Calculations on the (001) surface of TaCuGe in Pnma, No. 62 (7.4 Å thin film) with HSE06 (remark: doubtful: it includes the strain energy of another functional's geometry) yield a surface energy of 2.1 J/m².

Calculations on a free-standing 2D crystal of ZrMo2Se4Te2 in Cm, No. 8 (1-layer) with vdW-DF3-opt1 (remark: doubtful) yield an electron affinity of 5.1 eV.